Simulation summary

Q: What does LAK give for a stack of monoclinic HfO2(010) between W(110) electrodes (interface 2) (remark: one small model of the interface; the same calculation in HSE06 failed its lab check on electron barriers)?
A: The hole barrier from the Fermi level to the oxide's VBM is 3.21 eV.

Q: What does r2SCAN give for a stack of monoclinic HfO2(001) between TaN(001) electrodes (interface 2) (remark: one small model of the interface; the same calculation in HSE06 failed its lab check on electron barriers)?
A: The hole barrier from the Fermi level to the oxide's VBM is 4.14 eV.